Simulation summary

| Compound | Symmetry | Method | Theoretical band gap [eV] |
|---|---|---|---|
| La3Li3Bi2Sb2 | I-4, no. 82 | HSE06 | 0.68 |